r2SCAN+rVV10 predicts that one Pt atom on free-standing graphene with a trivacancy (where it lands) (remark: this method missed its lab check) has a distance from the sheet's mid-plane of 0.01 Å. r2SCAN gives a freestanding 1.91-nm-thick (100)-oriented thin film of cubic TiN (#225) (9 atomic layers) (remark: this method missed its lab check on elements' work functions) a work function of 2.82 eV.